α-cristobalite SiO₂(101) slab bearing 4.9 single silanols (≡Si-OH) per square nanometer of surface, band of the wag of OH2 bonded to Mg (mixed with the rock of OH2 bonded to Mg; skeletal bend at Si bonded to four O; one mode per cell) at the reacting site before the step Mg-O-H* + HfCl4 → Mg-O-HfCl3* + HCl (earlier: MgCp2 binds at O-H and loses Cp as CpH, then H2O replaces the grafted group's Cp with OH, releasing CpH), slab model with a cell area of 1.6 nm² by r²SCAN+rVV10 (remark: such values missed their lab check in r2SCAN+rVV10; other bonds also changed, which the equation doesn't show) → harmonic wavenumber 844 cm-1